{"compound": "ZnGaAlTe2Se2", "space_group": "P1", "method": "r2SCAN+rVV10", "modulus of elasticity in shear [GPa]": 24.6, "tensile modulus [GPa]": 61.7, "negative ratio of transverse to axial strain": 0.25, "ρ [g/cc]": 5.05, "incompressibility K [GPa]": 40.8, "elastic anisotropy index Aᵁ": 1.0}
{"compound": "TlYS₂", "space_group": "No. 166", "method": "r2SCAN+rVV10", "modulus of elasticity in shear [GPa]": 30.0, "tensile modulus [GPa]": 75.7, "negative ratio of transverse to axial strain": 0.26, "ρ [g/cc]": 5.76, "incompressibility K [GPa]": 52.6, "elastic anisotropy index Aᵁ": 0.59}
{"compound": "Y₃GaC", "space_group": "No. 221", "method": "r²SCAN", "modulus of elasticity in shear [GPa]": 71.2, "tensile modulus [GPa]": 167, "negative ratio of transverse to axial strain": 0.17, "ρ [g/cc]": 5.06, "incompressibility K [GPa]": 84.1, "elastic anisotropy index Aᵁ": 0.07}
{"compound": "TmPd2In", "space_group": "Fm-3m", "method": "r²SCAN", "modulus of elasticity in shear [GPa]": 40.1, "tensile modulus [GPa]": 108, "negative ratio of transverse to axial strain": 0.35, "ρ [g/cc]": 11.1, "incompressibility K [GPa]": 121, "elastic anisotropy index Aᵁ": 0.56}